Simulation summary

formula	symmetry	system	method	calculated smallest valence-to-conduction band gap at the same k-point [eV]	observed
SnGe3Se4	Pm	+0.75% uniaxial strain along [010]	DFT (LDA)	0.564	-
TiHfC2	P63mc	-	DFT (PBEsol)	0.516	-
FeAsS	P21/c	+6.75% shear strain between [100] and [010]	GW (G0W0@PBE)	1.054	unstrained FeAsS (P21/c): band gap 0.78 eV
HfGeO4	Cmmm	+1.8% shear strain between [001] and [100]	DFT (PBEsol)	1.493	-
MgSnS2	-	two-dimensional structure, +4% uniaxial strain along a shortest lattice vector, other dimensions held	HSE06@PBE	2.328	-
YGa3N4	Pm	on the lattice of InGa3N4	GW (G0W0@PBE)	2.579	-
YAlN2	P4/mmm	-	GW (G0W0@PBE)	1.196	-
WTe2	-	two-dimensional structure, +3% biaxial strain in its plane	HSEsol	1.280	-
cubic CsPbI3	-	at 4 GPa	GW (G0W0@PBE)	1.316	-
10H-ZnS	-	-1.5% uniaxial strain along [11-20], other dimensions held	PBE0@PBE	4.104	unstrained ZnS (β, zincblende, F-43m): band gap 3.84 eV
ZrSSe	-	sheet	HSEsol	1.211	-
LN-type ZnTiO3	-	-	hybrid DFT (HSE06)	4.539	ZnTiO3 (R-3): band gap 3.1 eV
Ca2ZrTiO6	P4mm	-	GW (G0W0@PBE)	4.631	-
K2CuBiBr6	Fm-3m	at 2 GPa	RPBE	1.681	-
Hf3ZrO8	I-42m	+2.4% biaxial strain in the (100) plane	DFT (PBE)	4.363	-
Zn2SSe	Cm	+1% biaxial strain in the (100) plane, other dimensions held	DFT (PBEsol)	1.498	-
SnSiSSe3	-	two-dimensional structure	hybrid DFT (HSE06)	1.404	-
Zr3N2O3	Cmc21	-	DFT (r2SCAN)	3.287	-
TiGeO4	Cmmm	on the lattice of SnGeO4	HSE03	2.109	-
CaCdBr4	P2/m	-	HSE06@PBE	4.138	-
Pb4SeTe3	P3m1	-	HSEsol	1.435	-
InAl3O6	Cm	-2.25% biaxial strain in the (100) plane	DFT (PBEsol)	3.528	-
CsBrF6	R-3	-2.25% uniaxial strain along [0001], other dimensions held	PBE+D3(BJ)	3.972	-
tetragonal perovskite BaTiO3	-	-	GW (G0W0@PBE)	3.902	smallest direct gap 3.13 eV (tetragonal, single crystal, 298 K, from k^2 extrapolation, optical absorption edge)